Computed values

| formula | system | functional | remark | ²⁷Al isotropic hyperfine coupling constant [MHz] | axial part b of the aluminum-27 hyperfine interaction (A∥ = A<sub>iso</sub> + 2b) [MHz] |
|---|---|---|---|---|---|
| w-AlN | beryllium-for-aluminum substitution (Be<sub>Al</sub>), charge 0, spin 1/2, about C3v symmetry, nucleus: Al with 4 N at 1.89 to 1.90 Å, 2.83 Å from the atom with the most spin | DD-PBE0 on HSE06 geometries | the isotropic part lacks core polarization | 6.26 | 0.39 |
| alpha-Al<sub>2</sub>O<sub>3</sub> | tantalum in an interstitial position (Ta<sub>i</sub>), charge +2, spin 1/2, about Ci symmetry, nucleus: Al with 6 O at 1.80 to 2.01 Å, 2.9 Å from the atom with the most spin, mean of 2 alike | HSE06 | this charge is never the stable one; the isotropic part lacks core polarization | 8.92 | 0.58 |